First-principles data

* baddeleyite (O2Zr), (11-1)-oriented surface: r2SCAN surface energy 1.16 J/m²; vs experiment: O2Zr (monoclinic, P21/c): mean surface energy = 1.9 J/m² (surface enthalpy, derived from calorimetric data)
* orthorhombic BiF3In2O3 (space group Pnma), (201)-oriented surface: r2SCAN+rVV10 surface energy 0.92 J/m²
* trigonal Ge2N2Ti3 (space group P-3m1), (0001)-oriented surface: r2SCAN surface energy 1.01 J/m²
* tetragonal RuV2 (space group I4/mmm), (116)-oriented surface: r2SCAN surface energy 3.23 J/m²
* rhombohedral C2N2Sc5 (space group R-3m), (0001)-oriented surface: r2SCAN+rVV10 surface energy 0.88 J/m²
* cubic Ge9Si6Sn (space group F-43m), (210)-oriented surface: r2SCAN surface energy 1.19 J/m²
* orthorhombic Cu3K6MnS8Se4Ta2 (space group Fddd), (001)-oriented surface: r2SCAN surface energy 0.13 J/m²
* hexagonal B48Li8Na3Ti19W (space group P6/mmm), (0001)-oriented surface: r2SCAN surface energy 0.22 J/m²
* HgIn14Ge6S28 (space group P1), (001) surface: r2SCAN surface energy 0.27 J/m²
* hexagonal SnTe (space group P6_3/mmc), (10-12)-oriented surface: r2SCAN+rVV10 surface energy 0.36 J/m²
* orthorhombic O5Sb2Si (space group Cmc2_1), (100)-oriented surface: r2SCAN surface energy 0.05 J/m²
* orthorhombic La4O4S2Se (space group Amm2), (101)-oriented surface, a different cut: r2SCAN surface energy 0.77 J/m²